| Formula | Symmetry | Functional | Cell volume per atom [Å^3/atom] |
|---|---|---|---|
| ZrSiS4 | I4_1/a, no. 88 | DFT-HSE06 | 18.6 |
| V3WCN2 | Imm2, no. 44 | DFT-PBEsol | 9.8 |